Within r2SCAN+U shifted to the HSE06 gap, trigonal RbTlUCl$_6$ in P$\bar{3}$1c, trigonal is found to have a refractive index at 589 nm (across c) of 1.71 and a refractive index at 589 nm (along c) of 1.67. monoclinic K$_2$AgLaBr$_6$ in P2$_1$/c, monoclinic was studied in r2SCAN+rVV10, where its distance to the next valence band equals 0.00 eV. Am2TiO3 in Immm was studied in r2SCAN+U, where its net moment equals 0.0 μB per atom. SrCu3O4 in P4/mmm was studied in DFT-r2SCAN, where its nearest neighbours (Cu–O) equals 1.92 Å and its nearest neighbours (Sr–O) equals 2.63 Å. Within DFT-r2SCAN, trigonal CsTlHfF$_6$ in P312, trigonal is found to have a volume of 24 Å³ per atom. BiSb in R3m was studied in r2SCAN+rVV10, where its plasma frequency equals 0.40 eV, its rms Fermi velocity equals 3.56 ×10⁵ m/s, its lowest plasma frequency equals 0.37 eV, its highest plasma frequency equals 0.46 eV and its resistivity times mean free path along best axis equals 884 ×10⁻¹⁶ Ω m². Within DFT-r2SCAN, triclinic SrZnOsO$_5$ in P$\bar{1}$, triclinic is found to have a mean Bader basin volume (Sr) of 16.5 Å³, a mean Bader basin volume (Zn) of 10.8 Å³, a mean Bader basin volume (Os) of 10.0 Å³ and a mean Bader basin volume (O) of 13.5 Å³. Within DFT-r2SCAN, orthorhombic CrCo$_5$Al$_6$ in Cmmm, orthorhombic is found to have a field gradient Vzz (Cr) of -1.17 ×10²¹ V/m², a field gradient's asymmetry (Cr) of 0.42, a quadrupole coupling size (Cr) of 4.24 MHz and a highest NQR line (Cr) of 2.18 MHz.